When CsCuTe [Pmma] is calculated with HSEsol, the volume is 37.1 Å³/atom.
When O vacancy in PrAlO3 [R-3c] is calculated with the study of a defect (r2SCAN, against HSE06's band edges), the mid-gap formation energy of an O vacancy at the oxygen-poor limit is -0.82 eV.
We ran r2SCAN+rVV10 on CuGeInSe4 [I-4] and found that its bulk modulus is 40 GPa.
We ran r2SCAN on AlPtSc [Imma] and found that its mean energy of a set of vacancies is 1.74 eV.
We ran HSE06 on Ba2CCsF4N5Sr [Cmme] and found that its computed band gap is 4.00 eV.
We ran RPBE on a (0 0 1)-oriented surface of As2CuO6 [C2/m] (slab: large) (remark: relaxed again to a volume 10% larger than its try's) and found that its adsorption energy of OOH by RPBE is 4.05 eV.
When a (1 1 0)-oriented surface of β-B4O7Zn is calculated with r2SCAN, the ionization energy is 7.38 eV.
When GeTi3 [I-4] is calculated with r2SCAN, the energy of formation is -0.49 eV/atom.